Simulation summary

tetragonal CuRh2Ta in P4/mmm
functional: r²SCAN
CIELAB lightness L*: 81
redness (a*): 0.00
color parameter b*: -3
C* (CIELAB color): 3

tetragonal ordered SnSe0.8S0.2 in I4/mmm
functional: r²SCAN+rVV10
CIELAB lightness L*: 83
redness (a*): 0.00
color parameter b*: -4
C* (CIELAB color): 4

rhombohedral Zn2Au4ScLa in R-3m
functional: r²SCAN
CIELAB lightness L*: 81
redness (a*): 2
color parameter b*: 6
C* (CIELAB color): 6

hexagonal Ga5IrZr3 in P-62m
functional: r²SCAN
CIELAB lightness L*: 77
redness (a*): -2
color parameter b*: 1
C* (CIELAB color): 2

orthorhombic PdTaGe in Pnma
functional: r²SCAN
CIELAB lightness L*: 75
redness (a*): 1
color parameter b*: 1
C* (CIELAB color): 1

Rh2HfSi in Cmcm
functional: r²SCAN
CIELAB lightness L*: 77
redness (a*): 3
color parameter b*: 3
C* (CIELAB color): 4

tetragonal GaZnNb4 in P4/mcc
functional: r²SCAN
CIELAB lightness L*: 80
redness (a*): 2
color parameter b*: 1
C* (CIELAB color): 2

cubic ZnPtRuHf in F-43m
functional: r²SCAN
CIELAB lightness L*: 72
redness (a*): 4
color parameter b*: 2
C* (CIELAB color): 4

tetragonal Pt3ZrLa2Ge4 in P-4m2
functional: r²SCAN
CIELAB lightness L*: 76
redness (a*): 0.00
color parameter b*: 3
C* (CIELAB color): 3

Os2Al3 in I4/mmm
functional: r²SCAN
CIELAB lightness L*: 67
redness (a*): -4
color parameter b*: -1
C* (CIELAB color): 4

orthorhombic Ir3Rh3Nb2 in Pmmm
functional: r²SCAN
CIELAB lightness L*: 83
redness (a*): 2
color parameter b*: -3
C* (CIELAB color): 4

cubic Ga12CuY4 in Im-3m
functional: r²SCAN
CIELAB lightness L*: 87
redness (a*): 0.00
color parameter b*: 1
C* (CIELAB color): 1